Simulation summary

Crystal  Symmetry  Functional  Result
AlSi2Se6  C222  PBEsol  N(E) within ~0.2 eV of EF 0.670 states/eV per atom
CoTi  P-3m1  PBE  N(E) within ~0.2 eV of EF 1.340 states/eV per atom; spin polarization near EF -42.42 %; maximum spin magnetic moment on a single atom 1.835 μB